First-principles data

- LiCoF4 in P21/c: r2SCAN+U single-crystal elastic constant C46 -17.9 GPa
- MgCdP2O7 in C2: r2SCAN Mg-site V_zz 0.44 ×10²¹ V/m², (V_xx − V_yy)/V_zz at the Mg site 0.45, modulus of the magnesium nuclear quadrupole coupling e²Qq/h 2.12 MHz, position of the highest-frequency peak in the magnesium NQR spectrum 0.613 MHz, Cd-site V_zz 14.8 ×10²¹ V/m², (V_xx − V_yy)/V_zz at the Cd site 0.23
- MgZr5Ru4 in P4/mmm: r2SCAN K_0 136 GPa
- LaEu2Pt3Pb3 in Amm2: r2SCAN formation energy from the elements -0.90 eV atom⁻¹